Task: estimate the ωB97X-D3(BJ) result for the transition state of the gas-phase oxidative addition Rh(EtCp) + HF → RhH(EtCp)F (singlet path).
Answer: F-H distance (breaking bond) 1.18 Å, F-H Mayer bond order (breaking bond) 0.46, Rh-F distance (forming bond) 2.16 Å, Rh-F Mayer bond order (forming bond) 0.29, Rh-H distance (forming bond) 1.66 Å and Rh-H Mayer bond order (forming bond) 0.50